Simulation summary

## vacancy-ordered double perovskite ZrTl₂Cl₆ (Fm-3m)
r2SCAN+rVV10 shifted to the HSE06 gap results
static refractive index n(0): 2.01
optical permittivity ε_opt: 4.02
real part of the complex refractive index at 589 nm: 2.06
V_d: 24
threshold energy for direct absorption of 1 per micrometer: 4.83 eV
calculated absorption threshold measured from the band-gap energy: 0.31 eV

## NpTl₂Cs₃Cl₉ (P-3m1)
r2SCAN+U results
magnetization M: 0.0 μ_B/atom

## CoScGe (P-62m)
DFT (r2SCAN) results
reflectance at a wavelength of 450 nm: 50 %
reflectance at a wavelength of 550 nm: 47 %
reflectance at a wavelength of 633 nm: 49 %
reflectance at a wavelength of 650 nm: 49 %

## Ag₂Ba₃ (I4/mmm)
r2SCAN+rVV10 results
5p orbital population per Ba atom (occupied states): 6.0
barycentre of the filled part of the Ba 5p band referenced to the Fermi energy: -14.43 eV
4d orbital population per Ag atom (occupied states): 9.9
barycentre of the filled part of the Ag 4d band referenced to the Fermi energy: -4.91 eV

## Tl₆SeSF₂ (P1)
r2SCAN+rVV10 results
d_NN(Tl–F): 2.54 Å
d_NN(Tl–S): 2.87 Å
d_NN(Tl–Se): 2.97 Å

## Ac2InCrS6 (P21/c)
DFT (r2SCAN) results
d_NN(Cr–S): 2.42 Å
d_NN(In–S): 2.58 Å
d_NN(Ac–S): 2.98 Å

## Al₄AgCa₂Si₃ (P-4m2)
DFT (r2SCAN) results
d_NN(Al–Si): 2.48 Å
d_NN(Ag–Al): 2.56 Å
d_NN(Ca–Al): 3.30 Å

## FeHgBr₄ (P-42c)
r2SCAN+U+rVV10 results
volume per atom: 32 Å^3/atom

## NaAlOSe (Pmc21)
DFT (r2SCAN) results
energy separation ΔE to the next valence band: 0.00 eV

## KNaTeBr6 (P312)
r2SCAN + spin-orbit coupling results
r2SCAN band gap with spin-orbit coupling: 2.42 eV

## C₂H₇CmO₈S (P-1)
r2SCAN+rVV10 results
Cm local moment m_Cm: 6.50 μ_B

## RhNiLaSbAs (P4/nmm)
DFT (r2SCAN) results
avg. Im ε_inter for λ from 800 to 2500 nm: 35

## MnKCl₃ (Pnma)
r2SCAN+U results
avg. Bader vol. (K): 20.7 Å3
avg. Bader vol. (Mn): 11.6 Å3
avg. Bader vol. (Cl): 30.3 Å3

## Sr3Mn2IrO9 (P-3m1)
r2SCAN+U results
λ at the reflectance dip: 520 nm
dip reflectivity R_dip: 24 %

## Pt₃Pd₂W (P2/m)
DFT (r2SCAN) results
unscreened Drude plasma frequency ħω_p: 5.66 eV
minimum Drude plasma frequency over polarization directions: 3.46 eV
Q_LSP (−ε′/ε″) at 633 nm: 0.24
solar absorptance at zero transmittance: 28 %
visible transmittance T_vis at a film thickness of 10 nm: 13 %
width of the hyperbolic region: 0.00 eV

## LiCsCl₂ (C2/c)
r2SCAN+rVV10 results
energy separation ΔE to the next valence band: 0.00 eV

## Ni₁₆Zr₃Lu₅As₁₂ (P-62m)
DFT (r2SCAN) results
5d orbital population per Lu atom (occupied states): 2.4
4f orbital population per Lu atom (occupied states): 14
barycentre of the filled part of the Lu 4f band referenced to the Fermi energy: -5.37 eV
4d orbital population per Zr atom (occupied states): 3.3
barycentre of the filled part of the Zr 4d band referenced to the Fermi energy: -3.16 eV
3d orbital population per Ni atom (occupied states): 8.9

## MoAlInO₆ (P4₂nm)
DFT (r2SCAN) results
Pugh's ductility index (B/G): 2.18
longitudinal sound velocity: 7.74 km/s
shear sound velocity: 4.13 km/s
average sound velocity: 4.61 km/s
Debye temperature: 620 K
minimum lattice thermal conductivity: 1.8 W/m-K

## La5AgBi3 (P63/mcm)
r2SCAN+rVV10 results
La 5d PDOS at E_F (states/eV/La atom): 1.33
La 4f PDOS at E_F (states/eV/La atom): 0.11
Ag 4d PDOS at E_F (states/eV/Ag atom): 0.032
Bi 6s PDOS at E_F (states/eV/Bi atom): 0.012
Bi 6p PDOS at E_F (states/eV/Bi atom): 0.097

## CoLa₂Ca₂ (P4/mmm)
DFT (r2SCAN) results
real dielectric function ε_1(633 nm): -2.1
imaginary part of the dielectric constant at a wavelength of 633 nm: 17

## AgSrCl₄ (Pmmn)
r2SCAN+rVV10 results
unscreened Drude plasma frequency ħω_p: 2.28 eV
minimum Drude plasma frequency over polarization directions: 0.21 eV
lowest bulk plasmon energy: 2.41 eV
interband absorption edge: 0.45 eV
spectral width of the transmission window above the plasmon: 3.22 eV
solar absorptance at zero transmittance: 73 %

## Ca2CuCoN2 (Pmmm)
DFT (r2SCAN) results
ρ_calc: 4.25 g/cm3

## MnMgRbTe₃ (P2₁/m)
r2SCAN+rVV10 results
electron DOS effective mass: 2.9 m_e
conduction band effective density of states N_c at 300 K: 1.3e+20 cm⁻³
energy of the next same-spin conduction band above the lowest conduction band: 0.02 eV
effective mass of holes: 0.86 m_e
hole DOS effective mass: 1.2 m_e
valence-band effective DOS at 300 K: 3.2e+19 cm⁻³

## PuTl₂Br₂Cl₄ (C2/m)
r2SCAN+U results
avg. Bader vol. (Tl): 33.5 Å3
avg. Bader vol. (Pu): 18.2 Å3
avg. Bader vol. (Br): 38.2 Å3
avg. Bader vol. (Cl): 32.6 Å3

## SnAg₂BaAs (I4mm)
r2SCAN+rVV10 results
real dielectric function ε_1(633 nm): 2.4
imaginary part of the dielectric constant at a wavelength of 633 nm: 13

## RbKCu2F8 (I-4)
DFT (r2SCAN) results
electron DOS effective mass: 7.2 m_e
conduction band effective density of states N_c at 300 K: 4.8e+20 cm⁻³
ΔE to next CB: 0.00 eV
effective mass of holes: 48 m_e
hole DOS effective mass: 41 m_e
valence-band effective DOS at 300 K: 6.5e+21 cm⁻³

## CdBiRbTe₃ (P2₁/m)
r2SCAN+rVV10 results
EFG tensor eigenvalue V_zz for Rb: -0.44 ×10²¹ V/m²
rubidium electric field gradient (EFG) asymmetry parameter: 0.77
abs(C_Q) for Rb: 1.43 MHz
highest pure quadrupole resonance frequency of rubidium: 0.780 MHz
EFG tensor eigenvalue V_zz for Bi: -10.8 ×10²¹ V/m²
bismuth electric field gradient (EFG) asymmetry parameter: 0.02

## Mn₂LiF₆ (C2)
r2SCAN+U shifted to the HSE06 gap results
calculated absorption threshold measured from the band-gap energy: 0.20 eV
threshold energy for direct absorption of 10 per micrometer: 2.69 eV
absorption coefficient at 589 nm from direct transitions: 0.00 per μm
η_max of an ideal 0.5 μm thick solar cell (direct transitions only): 5.3 %

## Zn₆NiCo (I4/mmm)
DFT (r2SCAN) results
maximum ρλ over the transport axes: 13.3 ×10⁻¹⁶ Ω m²

## Pd₂MnSc (Fm-3m)
DFT (r2SCAN) results
K_0: 128 GPa

## C6H14N4O2 (C2/c)
r2SCAN + spin-orbit coupling results
energy separation of the spin-split valence bands: 0.00 meV
linear spin-splitting coefficient for holes: 0.00 eV Å
spin splitting Δ_CB: 0.00 meV
CB spin-splitting coefficient α: 0.00 eV Å

## Ga₆MoHf (P4/mmm)
DFT (r2SCAN) results
bulk modulus: 121 GPa